Computed values

Q: What does PET-OMat-S (machine-learned potential) give for La<sub>2</sub>AlSi (Amm2) (-4.5% biaxial strain in the (010) plane, other dimensions held)?
A: The E(ε) − E(0) is 46.33 meV/atom and the mean biaxial stress (tension positive) is -6.592 GPa.

Q: What does PET-OMat-S (machine-learned potential) give for CaLa2Ag6 (P6/mmm) (-2.4% uniaxial strain along [11-20], other dimensions held)?
A: The E(ε) − E(0) is 4.189 meV/atom and the uniaxial tensile stress (negative in compression) is -2.295 GPa.

Task: estimate the r²SCAN result for Hf<sub>3</sub>InO (Cmcm) (+3% biaxial strain in the (001) plane) (remark: doubtful).
Answer: E(ε) − E(0) 22.26 meV/atom

Q: What does MACE-MPA-0 (machine-learned potential) give for fcc elemental iron (Fm-3m) (-0.5% uniaxial strain along [110])?
A: The E(ε) − E(0) is 0.127 meV/atom and the uniaxial tensile stress (negative in compression) is -0.819 GPa.

Task: estimate the BKS (force field) result for SiO<sub>2</sub> (silicon(IV) oxide) (P2<sub>1</sub>2<sub>1</sub>2<sub>1</sub>) (-1% biaxial strain in the (010) plane).
Answer: E(ε) − E(0) 0.463 meV/atom and mean biaxial stress (tension positive) -0.599 GPa

Task: estimate the PET-OMat-S (machine-learned potential) result for BaSrRhGe (R3m) (-3% biaxial strain in the (0001) plane, other dimensions held).
Answer: E(ε) − E(0) 14.69 meV/atom and mean biaxial stress (tension positive) -2.485 GPa

Q: What does EAM (force field) give for TaCo<sub>2</sub>Ni (I-4m2) (+3% shear strain between [100] and [001])?
A: The E(ε) − E(0) is 3.419 meV/atom and the tangential stress is 2.999 GPa.

Q: What does GGA-PBEsol give for Nb<sub>4</sub>VRh<sub>5</sub> (P4/mmm) (+0.75% biaxial strain in the (001) plane) (remark: doubtful)?
A: The E(ε) − E(0) is 1.891 meV/atom.

Task: estimate the r²SCAN+rVV10 result for SnC<sub>2</sub>O<sub>4</sub> (tin oxalate) (C2/c) (-1.5% biaxial strain in the (001) plane, other dimensions held).
Answer: E(ε) − E(0) 1.931 meV/atom and mean biaxial stress (tension positive) -1.073 GPa

Q: What does PET-MAD-S 1.6 (machine-learned potential) give for Pb<sub>3</sub>CdTe<sub>4</sub> (R-3m) (+2.4% biaxial strain in the (0001) plane)?
A: The E(ε) − E(0) is 6.521 meV/atom and the mean biaxial stress (tension positive) is 1.286 GPa.

Q: What does GGA-PBEsol give for Pb<sub>5</sub>SnSe<sub>6</sub> (P-3m1) (+3% biaxial strain in the (11-20) plane)?
A: The E(ε) − E(0) is 14.64 meV/atom and the mean biaxial stress (tension positive) is 2.703 GPa.

Q: What does MACE-MPA-0 (machine-learned potential) give for NiPd<sub>2</sub>Sn<sub>4</sub> (Cm) (-3% biaxial strain in the (010) plane)?
A: The E(ε) − E(0) is 14.00 meV/atom and the mean biaxial stress (tension positive) is -3.981 GPa.

Q: What does GGA-PBEsol give for Fe<sub>5</sub>Si (P-3m1) (-1% biaxial strain in the (0001) plane)?
A: The E(ε) − E(0) is 3.519 meV/atom and the mean biaxial stress (tension positive) is -4.794 GPa.

Q: What does PET-OMat-S (machine-learned potential) give for Sn<sub>2</sub>BiScSe<sub>2</sub>S<sub>3</sub> (Cm) (+3.6% biaxial strain in the (001) plane, other dimensions held)?
A: The E(ε) − E(0) is 19.04 meV/atom and the mean biaxial stress (tension positive) is 2.771 GPa.

Q: What does MACE-MPA-0 (machine-learned potential) give for ordered BaAg<sub>2</sub>In<sub>1.5</sub>Ga<sub>0.5</sub> (P-4m2) (+0.5% uniaxial strain along [110])?
A: The E(ε) − E(0) is 0.043 meV/atom and the uniaxial tensile stress (negative in compression) is 0.104 GPa.

Task: estimate the r²SCAN result for ordered Ba<sub>0.5</sub>Sr<sub>0.5</sub>Zr<sub>0.5</sub>Ti<sub>0.5</sub>O<sub>3</sub> (F-43m) (+4.5% uniaxial strain along [001]).
Answer: E(ε) − E(0) 20.27 meV/atom and uniaxial tensile stress (negative in compression) 10.23 GPa